β-PbF2 (111) surface, reaction Pb* + 2 F* + 2 SiCl4(g) → Pb vacancy + PbCl2(g) + 2 SiFCl3(g) at a top Pb atom (originally bonded to 7 F), 1.35 nm² supercell | ωB97M-V//r2SCAN+rVV10 (remark: r2SCAN+rVV10 missed its lab check on which materials etch; may include a rearrangement of the surface; the vacancy's form may be peculiar to r2SCAN+rVV10) | overall reaction energy, normalised to the number of atoms removed 1.01 eV
initially bare tetragonal SrTiO3(001), TiO2-ended, after replacing 2.5 O per nm² by 2 F each, reaction O(surface) + F2(g) → 2 F(surface) + 1/2 O2(g), 1.21 nm² cell | RPBE//r2SCAN+rVV10 (remark: not checked against measurements) | average reaction energy from zero to this coverage -5.14 eV